Computed values

Task: estimate the evGW@r²SCAN result for neutral V_Se (site 1 of 4) in triclinic Sb₆S₂Se₄Te₃ (P1) (cell size N_atoms = 30).
Answer: calculated widest band gap in the vicinity of the Fermi level 0.570 eV and calculated E_LUMO − E_HOMO 0.570 eV

Q: What does N12 give for tetragonal Cu₂CrSnS₄ (P4̄2m)?
A: The N(E) within ~0.4 eV of E_F is 0.441 states/eV per atom, the spin polarisation near the Fermi level is 70.45 % and the maximum local spin moment is 3.337 μB.

Task: estimate the r²SCAN+D3(BJ)-ATM+SOC result for N_C (site 3 of 5) in rhombohedral W₂TiSi₂C₅ (R3m) (1 out of 20).
Answer: N(E) within ~0.4 eV of E_F 0.383 states/eV per atom

Task: estimate the SCAN+rVV10 result for orthorhombic Ba₂GaAsP (Pmmn).
Answer: N(E) within ~0.4 eV of E_F 0.298 states/eV per atom

Task: estimate the PBEsol result for a neutral In-on-Ga antisite (site 1 of 2) in Ba2InGa3 (Fmmm) (24-atom cell, from the pure elements).
Answer: energy of formation 0.2 eV

Q: What does r²SCAN+SOC give for neutral Pd_Ge in hexagonal HfPdGe (P6₃mc) (36-atom simulation cell, with respect to the elemental phases) (remark: doubtful: it includes the strain energy of another functional's geometry)?
A: The energy of formation is 1.3 eV.

When Ag2SiO3 (orthorhombic, P212121) is measured, the density is 6070 kg/m³.
Q: What does r²SCAN give for orthorhombic silver metasilicate (Ag₂SiO₃) (Pmmn)?
A: The density is 6.300 g cm⁻³, the average distance from each atom to its closest neighbor is 1.833 Å, the lattice parameter a is 2.905 Å, the lattice parameter b is 10.85 Å, the unit-cell parameter c is 4.882 Å and the mean separation ⟨d⟩ between silicon and its 3 closest neighbors is 1.641 Å.

Task: estimate the PBEsol result for the (010) surface of Zr2CoS4 (Cm) (8.9 Å film).
Answer: work function Φ 4.5 eV